First-principles data

FNa$_{3}$Te (Pm$\bar{3}$m) (ε$_{biax}$ = +1% in the (001) plane) was studied in WC, where its electron band mass equals 0.23 m_e.

Within HSE06 hybrid DFT, Y2ZnSi (P4/mmm) is found to have a calculated band-gap energy of 0.00 eV.